{"formula": "unsupported (110) nanosheet comprising 12 cationic layers of t-ZrO₂ (P42/nmc)", "case": "indexed on a 3.6 × 3.6 × 5.2 Å cell, bare", "xc": "r²SCAN+rVV10", "remark": "not checked against measurements; it may have no barrier to the lower form; only metastable", "spacing between cation layers 1 and 2 (counted from the surface, mean of both faces) [Å]": 2.670, "spacing between cation layers 2 and 3 (counted from the surface, mean of both faces) [Å]": 2.586, "spacing between cation layers 3 and 4 (counted from the surface, mean of both faces) [Å]": 2.565, "spacing between cation layers 4 and 5 (counted from the surface, mean of both faces) [Å]": 2.554, "spacing between cation layers 5 and 6 (counted from the surface, mean of both faces) [Å]": 2.546, "spacing between cation layers 6 and 7 (counted from the surface, mean of both faces) [Å]": 2.544}
{"formula": "a free-standing (111) film of 5 cation layers cut from monoclinic (P21/c) Hf0.5Zr0.5O2", "case": "Hf and Zr in alternate planes, with 4 × (O added as a peroxide) on each face per 49 Å² cell", "xc": "r²SCAN+rVV10", "remark": "not checked against measurements", "spacing between cation layers 1 and 2 (counted from the face with the higher vacuum level) [Å]": 2.850, "spacing between cation layers 2 and 3 (counted from the face with the higher vacuum level) [Å]": 2.839, "spacing between cation layers 3 and 4 (counted from the face with the higher vacuum level) [Å]": 2.839, "spacing between cation layers 4 and 5 (counted from the face with the higher vacuum level) [Å]": 2.837}
{"formula": "free-standing (001) slab of polar orthorhombic (Pca21) HfO₂ with 6 cation layers", "case": "polar axis c, at +1.5% biaxial strain, with 1 × (OH⁻ added on the positive face and H⁺ added on the negative face) per 27 Å² cell", "xc": "r²SCAN+rVV10", "remark": "not checked against measurements", "spacing between cation layers 1 and 2 (counted from the polarization's positive face) [Å]": 2.377, "spacing between cation layers 2 and 3 (counted from the polarization's positive face) [Å]": 2.473, "spacing between cation layers 3 and 4 (counted from the polarization's positive face) [Å]": 2.476, "spacing between cation layers 4 and 5 (counted from the polarization's positive face) [Å]": 2.509, "spacing between cation layers 5 and 6 (counted from the polarization's positive face) [Å]": 2.456}